DFT results

| formula | symmetry | system | theory | result |
|---|---|---|---|---|
| β-Sn | I41/amd | -1% biaxial strain in the (110) plane | PBEsol | D(E) averaged from about 0.2 eV below to about 0.2 eV above E_F 0.462 states/eV per atom; mean Fermi velocity ⟨v_F⟩ 12.96 10⁵ m/s; orientationally averaged unscreened plasma frequency 9.181 eV; mean ρ_0 × λ over crystal directions 8.308 10⁻¹⁶ Ω m²; energy difference ΔE with respect to the unstrained lattice 1.790 meV/atom; mean in-plane normal stress in the tension-positive convention -1.080 GPa |
| AlInScY | F-43m, No. 216 | - | LDA | D(E) averaged from about 0.2 eV below to about 0.2 eV above E_F 0.462 states/eV per atom; mean Fermi velocity ⟨v_F⟩ 3.358 10⁵ m/s; Voigt–Reuss–Hill shear modulus 28.30 GPa; aggregate Young's modulus Y (VRH) 75.66 GPa; elastic stiffness coefficient c11 85.99 GPa; elastic stiffness coefficient c12 72.74 GPa |